- hexagonal La2O3 (space group P-3m1), Y on La's site next to Zr on La's site, charge 0, spin 1/2, about Cs symmetry: DD-PBE0 on HSE06 geometries (remark: this charge is never the stable one) sum of La atomic spin populations 0.36 electrons, sum of O atomic spin populations 0.47 electrons, sum of Y atomic spin populations 0.00 electrons, sum of Zr atomic spin populations 0.17 electrons